Crystal  Space group  Functional  Distance to the next valence band [eV]
IrAgS2  P63/mmc  r2SCAN meta-GGA  0.17